{"compound": "tetragonal Br1 Cl1 Cs2 I4 Sn1", "space_group": "I4mm, tetragonal", "system": "neutral Cl_{i} center, 36-atom supercell, elemental reference states", "method": "MACE-MPA-0 (machine-learned potential)", "E_form [eV]": 0.11}
{"compound": "hexagonal F6 Na2 Th1", "space_group": "P-62m, hexagonal", "system": "(10-10) surface, d_slab = 10.4 Å", "method": "DFT-r2SCAN", "valence band maximum below the vacuum level [eV]": 8.35}
{"compound": "GeSi5", "space_group": "P2/m", "system": "B substituting for Si (site 5 of 5), 5% B", "method": "DFT-PBEsol", "lattice parameter a [Å]": 5.391, "lattice constant b [Å]": 3.810, "cell parameter along the c axis [Å]": 11.48, "doped-site bond distance d_avg, averaged over the 4 nearest neighbours [Å]": 2.056, "volume change per atom [%]": -3.946}
{"compound": "cadmoselite (CdSe)", "system": "(10-10) surface, d_slab = 3.8 Å", "method": "MACE-MPA-0 (machine-learned potential)", "surface energy [J/m2]": 0.19}
{"compound": "Mg2GeSiO6", "space_group": "R3", "system": "neutral Ge vacancy, 40-atom cell, from the pure elements", "method": "DFT (LDA)", "remark": "doubtful: it includes the strain energy of another functional's geometry", "E_form [eV]": 11.20}
{"compound": "trigonal ordered Si0.25Ge0.75", "space_group": "P3m1, trigonal", "method": "DFT-PBEsol", "lattice parameter a [Å]": 3.951, "cell parameter along the c axis [Å]": 19.52}
{"compound": "NaCl-type SnSe", "system": "(110) surface, d_slab = 10.6 Å", "method": "DFT-PBE", "remark": "doubtful: it includes the strain energy of another functional's geometry", "surface energy [J/m2]": 0.44}
{"compound": "cubic Laves phase HfNi2", "method": "DFT-PBEsol", "DOS within ~0.4 eV of EF [states/eV per atom]": 0.743}
{"compound": "orthorhombic ordered Ge0.5Si0.5O2", "space_group": "Cmmm, orthorhombic", "system": "Ga_{Si} center, 1 in every 8 substituted", "method": "DFT-PBEsol", "remark": "doubtful: it includes the strain energy of another functional's geometry", "ΔE_sub [eV]": 4.22}
{"compound": "HfGeO4", "space_group": "Cmmm", "system": "(100) surface, 9.8 Å film", "method": "DFT-PBE", "valence band maximum below the vacuum level [eV]": 7.66}
{"compound": "tetragonal Cu2 O1", "space_group": "P4_2/nnm, tetragonal", "system": "with -1.5% equibiaxial strain applied parallel to (001)", "method": "DFT-PBE", "calculated widest gap in the density of states around EF [eV]": 0.575, "calculated gap between the highest occupied and lowest unoccupied levels [eV]": 0.575, "observed": "unstrained Cu2 O1 (Pn-3m): band gap = 2.1 eV (298 K)"}
{"compound": "monoclinic Ge1 O6 Si2", "space_group": "C2, monoclinic", "system": "neutral V_{O} center (site 2 of 3), 36-site supercell", "method": "DFT-PBE", "mean outward relaxation of the nearest neighbours around the defect [Å]": -0.274, "largest atomic shift in the host crystal [Å]": 0.590}
{"compound": "monoclinic Mo1 S1 Se1", "space_group": "C2/m, monoclinic", "system": "freestanding sheet, thickness of 2 layers", "method": "rev-vdW-DF2", "harmonic average of the effective mass of holes over crystal directions [m_0]": 1.208}
{"compound": "monoclinic ordered CdS0.5Se0.25Te0.25", "space_group": "Cm, monoclinic", "system": "(010) surface, d_slab = 10.7 Å", "method": "DFT-PBEsol", "conduction band minimum below the vacuum level [eV]": 4.25}
{"compound": "monoclinic S2 Se2 Sn1 V1", "space_group": "C2/m, monoclinic", "system": "freestanding sheet, thickness of 2 layers", "method": "PBE+D3(BJ)", "vacuum work function [eV]": 5.56}
{"compound": "orthorhombic O6 Pb1 Sr1 Ti2", "space_group": "Pmm2, orthorhombic", "system": "N_{O} center (site 4 of 4), 16.7% N doping", "method": "DFT (LDA)", "remark": "doubtful: the moment doesn't fit the electron count, so bands are partly filled on this k-mesh", "calculated widest gap in the density of states around EF [eV]": 1.164, "calculated gap between the highest occupied and lowest unoccupied levels [eV]": 0.000, "observed": "Pb0.5Sr0.5TiO3 (alloy): optical gap = 3.55 eV (film)"}